First-principles data

We ran PET-OMat-S (machine-learned potential) on the (010) facet of SnGe2 (No. 44) (19.3 Å film, hydrogen-capped) and found that its surface energy relative to the bulk and H2 molecules is 0.357 J/m².
We ran MACE-MPA-0 (machine-learned potential) on Nb2W3Mo2 (No. 42) and found that its bulk modulus is 288 GPa.
We ran DFT-PBEsol on TeMoO6 (No. 103) (remark: doubtful) and found that its lattice constant c is 7.713 Å.
We ran DFT-PBEsol on cubic Laves phase CaNi2 and found that its density of states within about 0.4 eV of the Fermi level is 0.791 states/eV per atom.
We ran DFT-PBE on the (10-10) facet of InScS3 (No. 194) (14.4 Å film) and found that its electron affinity is 4.66 eV.
We ran PBE+D3(BJ) on Sn9Se16Cl2 (No. 12) (middle pair) (remark: doubtful: it relaxed to a cell whose proportions differ from the given one's by over 8%) and found that its interaction energy of the pair (negative for attraction) is -0.060 eV.
We ran PET-OMat-S (machine-learned potential) on a neutral vacant As site in AuCoAs2 (No. 164) (36-atom cell, from the pure elements) and found that its formation energy is 1.08 eV.
We ran HSE06@PBE on the (010) facet of Ga3PAs2 (No. 44) (17.8 Å film) and found that its ionization energy is 5.35 eV.
When Sn2PtS3Se3 (Cm) is calculated with HSE06@PBE, the calculated band gap is 1.61 eV.
We ran SevenNet-0+D3(BJ) (machine-learned potential) on scandium zirconate (No. 148) and found that its bulk modulus is 171 GPa.
We ran DFT-r2SCAN on a neutral vacant S site (site 3 of 3) in a sheet of SnPt2S3Se3 (27-atom cell) (remark: doubtful) and found that its electron affinity is 4.50 eV.
When a neutral vacant Pd site in PdAu (No. 166) (32-atom cell) is calculated with DFT-PBEsol (remark: doubtful), the density of states within about 0.4 eV of the Fermi level is 0.671 states/eV per atom.